Crystal  Symmetry  System  Theory  Remark  Dissolution energy of Li from bulk Li (W-rich) [eV]  Dissolution energy of Li from bulk Li (Si-rich) [eV]
WSi2  I4/mmm  Li on Si's site, rich limits set by the pure elements or spontaneous vacancies, ignoring other compounds  optB86b-vdW on r2SCAN geometries  not checked against measurements; may not be converged with the cell's size  0.17  0.63